1. monoclinic LaYTa2O8 (P2), point defect W_Ta (site 2 of 2), 1 in every 4 substituted: PBE M_tot per cell 1 Bohr magnetons, maximum spin magnetic moment on a single atom 0.321 Bohr magnetons